DFT results

At the r²SCAN+rVV10 with PBEsol's Born charges and ε∞ level, TiO₂ with a rutile-type crystal structure ((101) film at -3% biaxial strain, space group P21/c, the ideal rutile cell's axes, single domain at 0 K and fixed strain) (remark: this method missed its lab check; undoped rutile TiO2 comes out much too soft) shows a secant permittivity along the film normal between ±1 MV/cm of 235, an out-of-plane polarization change ΔP⊥ under an applied field of 1 MV/cm of 20.71 μC cm⁻² and an energy density ∫E dP on charging to 1 MV/cm along the surface normal of 9.31 J/cm³.